Task: estimate the DFT-HSE06 result for an O vacancy near the interface of amorphous SiO2 on amorphous InGaZnO4 (model 2) (6.6 Å into the amorphous InGaZnO4 from interface 1, total charge +2, reaction: H in the O vacancy + H on a nearby anion → the vacancy + H2) (remark: one path at one site in one model; the end is hardly a minimum; the reactants have a lower arrangement; not checked against measurements).
Answer: energy of reaction (final minus initial state) 1.46 eV

Q: What does HISS give for a regular Hf-O bond near the interface of amorphous HfO2 on amorphous InGa3Zn2O8 (1.6 Å into the amorphous HfO2 from interface 2, total charge 0, reaction: Hf-O + HF → Hf-F + H-O) (remark: one path at one site in one model; the start was held apart, and is no minimum; not checked against measurements)?
A: The energy of reaction (final minus initial state) is -1.22 eV.

Q: What does DFT-r2SCAN give for V_O defect in the interface region of a-Al2O3 on a-InGaZn4O7 (6.4 Å into the amorphous InGaZn4O7 from interface 1, total charge +2, reaction: H in the O vacancy + H on a nearby anion → the vacancy + H2) (remark: one path at one site in one model; the products have a lower arrangement; not checked against measurements)?
A: The energy of reaction (final minus initial state) is 1.11 eV.

Task: estimate the HISS result for a Si dangling bond (backed by three Si, a model of the Pb1 centre) near the interface of Si4O5N2 on (001) silicon (1.0 Å into the Si from interface 2, total charge 0, reaction: among the atoms of Si-F + H2O, a step that breaks Si-F and Si-O and forms Si-O and Si-F) (remark: one path at one site in one model; not checked against measurements).
Answer: energy of reaction (final minus initial state) 0.96 eV

Task: estimate the HISS result for near-interface Si dangling bond (back bonds: 2 Si, 1 O) in a HfO2/SiO2/Si(001) stack (0.5 Å into the Si from interface 4, the lower (001) face of Si against SiO2, total charge 0, reaction: Si-H + H2O → Si-OH + H2) (remark: one path at one site in one model; the molecule starts bonded to another atom; the products have a lower arrangement; not checked against measurements).
Answer: energy of reaction (final minus initial state) 1.06 eV

Q: What does HISS give for a •N≡Si2Ga center near the Si3N4 interface with polar GaN surfaces (1.3 Å into the amorphous Si3N4 from interface 1, the Ga face, (0001), of GaN against Si3N4, total charge +1, reaction: N-H + H on an anion → bare N + H2) (remark: one path at one site in one model; the bonds that change differ from those named; the end is hardly a minimum; a lower spin state wasn't relaxed; not checked against measurements)?
A: The energy of reaction (final minus initial state) is 5.92 eV.

Task: estimate the DFT-HSE06 result for regular Ga-O bonding site near the all-amorphous interface of HfO2 on InGaZnO4 (1.4 Å into the amorphous InGaZnO4 from interface 2, total charge 0, reaction: among the atoms of Ga-O + H2, a step that breaks Ga-O and H-H and forms Ga-O, In-H, Zn-O and O-H) (remark: one path at one site in one model; not checked against measurements).
Answer: energy of reaction (final minus initial state) -0.18 eV

Q: What does HISS give for a dangling bond of N3≡Ga• type near the GaN(1-100)/SiO2 interface (0.7 Å into the GaN from interface 1, total charge 0, reaction: Ga• + H2 → Ga-H + H) (remark: one path at one site in one model; the end was held apart, and is no minimum; not checked against measurements)?
A: The energy of reaction (final minus initial state) is 0.93 eV.

Task: estimate the DFT-HSE06 result for an O vacancy near the interface of amorphous HfO2 on amorphous InGaZn4O7 (2.9 Å into the amorphous InGaZn4O7 from interface 2, total charge +1, reaction: H in the O vacancy → the vacancy + H on a nearby anion) (remark: one path at one site in one model; an end point may not be fully relaxed; may include a change elsewhere in the stack; not checked against measurements).
Answer: energy of reaction (final minus initial state) 0.28 eV

Task: estimate the LC-ωPBE result for an N dangling bond (backed by three Ga) near the interface of Al2O3 on GaN(0001) (1.1 Å into the GaN from interface 2, the N face, (000-1), of GaN against Al2O3, total charge 0, reaction: N• + H2 → N-H + H) (remark: one path at one site in one model; the start was held apart, and is no minimum; the released atom ends up bonded, not free; not checked against measurements).
Answer: energy of reaction (final minus initial state) -0.88 eV

Task: estimate the RPBE result for V_O defect in the interface region of a-HfO2 on a-SiO2 (2.0 Å into the amorphous HfO2 from interface 1, total charge 0, reaction: among the atoms of the O vacancy + H2, a step that breaks Hf-H, Hf-O, Hf-H, Hf-O, Hf-O and Hf-H and forms Hf-O, Hf-H, Hf-O, Hf-O, Hf-O, Hf-O, Hf-H, Hf-H and O-Si) (remark: one path at one site in one model; may include a change elsewhere in the stack; the start was held apart, and is no minimum; the start differs between HSE06 and r2SCAN; not checked against measurements).
Answer: energy of reaction (final minus initial state) -1.33 eV

Q: What does HISS give for a Si dangling bond (backed by two Ge and one O) near the interface of HfO2/SiO2 on Si0.75Ge0.25(001) strained to Si (0.4 Å into the Si0.75Ge0.25 from interface 4, the lower (001) face of Si0.75Ge0.25 against SiO2, total charge 0, reaction: Si-H + NH3 → Si-NH2 + H2) (remark: one path at one site in one model; the molecule starts bonded to another atom; the products have a lower arrangement; not checked against measurements)?
A: The energy of reaction (final minus initial state) is 1.46 eV.

Task: estimate the DFT-r2SCAN result for a Ga dangling bond (two As and one O neighbours) near the interface of Al2O3 on Ga-terminated GaAs(001) (0.8 Å into the GaAs from interface 1, the upper cation-terminated (001) face of GaAs against Al2O3, total charge 0, reaction: Ga-H + HF → Ga-F + H2) (remark: one path at one site in one model; the start is hardly a minimum; the products have a lower arrangement; not checked against measurements).
Answer: energy of reaction (final minus initial state) -1.37 eV

Q: What does HISS give for an N vacancy near the interface of Si3N4 on the polar faces of Al0.25Ga0.75N (1.2 Å into the amorphous Si3N4 from interface 1, the metal face, (0001), of Al0.25Ga0.75N against Si3N4, total charge +2, reaction: H in the N vacancy → the vacancy + H on a nearby anion) (remark: one path at one site in one model; the products have a lower arrangement; not checked against measurements)?
A: The energy of reaction (final minus initial state) is 0.21 eV.

Q: What does RPBE give for a regular Al-O bond near the interface of Al2O3 on Al0.25Ga0.75N(0001) (1.6 Å into the amorphous Al2O3 from interface 1, the Ga face, (0001), of Al0.25Ga0.75N against Al2O3, total charge 0, reaction: among the atoms of Al-O + H2O, a step that breaks Ga-O, O-Al, O-Al, Al-O and O-H and forms Ga-O, Al-O, O-H, O-Al, Al-O, Al-O and Al-O) (remark: one path at one site in one model; not checked against measurements)?
A: The energy of reaction (final minus initial state) is -0.68 eV.

Q: What does HISS give for V_O defect in the interface region of a-Al2O3 on a-InGaZnO4 (2.5 Å into the amorphous InGaZnO4 from interface 2, total charge +1, reaction: H in the O vacancy → the vacancy + H on a nearby anion) (remark: one path at one site in one model; an end point may not be fully relaxed; may include a change elsewhere in the stack; the path dips below its start; the products have a lower arrangement; not checked against measurements)?
A: The energy of reaction (final minus initial state) is 1.22 eV.

Task: estimate the DFT-HSE06 result for a regular Hf-O bond near the interface of orthorhombic Hf0.5Zr0.5O2(100) on amorphous SiO2 (0.2 Å into the orthorhombic Hf0.5Zr0.5O2 from interface 1, total charge 0, reaction: among the atoms of Hf-O + H2O, a step that breaks Hf-O, O-Si and O-H and forms O-H) (remark: one path at one site in one model; not checked against measurements).
Answer: energy of reaction (final minus initial state) 0.27 eV

Q: What does RPBE give for oxygen vacancy (V_O) in the vicinity of the Al2O3/Si(001) interface (0.2 Å into the amorphous Al2O3 from interface 1, the upper (001) face of Si against Al2O3, total charge 0, reaction: among the atoms of the O vacancy + H2, a step that breaks Si-Si, Al-O, O-Al, O-Al and H-H and forms Si-H, Si-H, Si-H and Al-H) (remark: one path at one site in one model; not checked against measurements)?
A: The energy of reaction (final minus initial state) is 0.63 eV.

Task: estimate the DFT-HSE06 result for V_O defect in the interface region of a-Al2O3 on a-InGa3Zn2O8 (1.9 Å into the amorphous Al2O3 from interface 2, total charge +1, reaction: H in the O vacancy → the vacancy + H on a nearby anion) (remark: one path at one site in one model; not checked against measurements).
Answer: energy of reaction (final minus initial state) 1.81 eV

Task: estimate the HISS result for a Si dangling bond (backed by two Si and one O) near the interface of SiO2 on Si(001) (model 3) (0.7 Å into the Si from interface 2, total charge 0, reaction: Si• + H2O → Si-OH + H) (remark: one path at one site in one model; the released atom ends up bonded, not free; an end point may not be fully relaxed; the path dips below its end; not checked against measurements).
Answer: energy of reaction (final minus initial state) -0.85 eV

Q: What does RPBE give for V_O defect in the interface region of a-Al2O3 on a-In3GaZn2O8 (0.6 Å into the amorphous In3GaZn2O8 from interface 2, total charge 0, reaction: the O vacancy + H2 → 2 H on its cations) (remark: one path at one site in one model; the products have a lower arrangement; not checked against measurements)?
A: The energy of reaction (final minus initial state) is -0.25 eV.

Q: What does DFT-HSE06 give for a •Si≡C_3 centre near the polar-face 4H-SiC/SiO2 interface (0.8 Å into the 4H-SiC from interface 1, the Si face, (0001), of 4H-SiC against SiO2, total charge 0, reaction: Si• + HF → Si-F + H) (remark: one path at one site in one model; the released atom ends up bonded, not free; not checked against measurements)?
A: The energy of reaction (final minus initial state) is -1.59 eV.

Task: estimate the RPBE result for a normal Ge-Ge bond near the interface between nitrided GeO2 and Ge(001) (1.1 Å into the Ge from interface 2, total charge 0, reaction: among the atoms of Ge-Ge + HF, a step that breaks Ge-Ge and F-H and forms Ge-H, Ge-H and Ge-F) (remark: one path at one site in one model; not checked against measurements).
Answer: energy of reaction (final minus initial state) 0.69 eV

Task: estimate the r2SCAN+rVV10 result for an O vacancy near the interface of amorphous Al2O3 on bixbyite In2O3(001) (0.1 Å into the bixbyite In2O3 from interface 2, total charge 0, reaction: the O vacancy + H2 → 2 H on its cations) (remark: one path at one site in one model; may include a change elsewhere in the stack; not checked against measurements).
Answer: energy of reaction (final minus initial state) -0.74 eV

Task: estimate the DFT-r2SCAN result for a •N=Si2 center near the interface of Si2N2O on Si(001) (4.6 Å into the amorphous Si2N2O from interface 1, total charge 0, reaction: N-H + H′2 → N-H′ + HH′) (remark: one path at one site in one model; not checked against measurements).
Answer: energy of reaction (final minus initial state) 0.00 eV

Task: estimate the RPBE result for a Ga DB (As_2O back-bonded) near Al2O3/In0.5Ga0.5As(001) with cation termination (0.5 Å into the In0.5Ga0.5As from interface 2, the lower cation-terminated (001) face of In0.5Ga0.5As against Al2O3, total charge 0, reaction: Ga-H + H2O → Ga-OH + H2) (remark: one path at one site in one model; an end point may not be fully relaxed; the path dips below its end; the products have a lower arrangement; not checked against measurements).
Answer: energy of reaction (final minus initial state) 0.24 eV

Q: What does DFT-r2SCAN give for a Si dangling bond (backed by three C) near the interface of Al2O3 on 4H-SiC(0001) (0.9 Å into the 4H-SiC from interface 1, the Si face, (0001), of 4H-SiC against Al2O3, total charge 0, reaction: Si• + H2 → Si-H + H) (remark: one path at one site in one model; the end was held apart, and is no minimum; the H2 is bound to the site; the same calculation in HSE06 missed its lab check)?
A: The energy of reaction (final minus initial state) is 0.23 eV.

Task: estimate the HISS result for a Ge dangling bond (backed by two Ge and one O) near the interface of Al2O3 on Ge(001) (0.3 Å into the Ge from interface 2, the lower (001) face of Ge against Al2O3, total charge +1, reaction: among the atoms of Ge-H + H in a bond of the channel, a step that breaks Ge-H, Ge-H, Ge-H and O-Al and forms Ge-H, Ge-Ge and O-H) (remark: one path at one site in one model; not checked against measurements).
Answer: energy of reaction (final minus initial state) -2.37 eV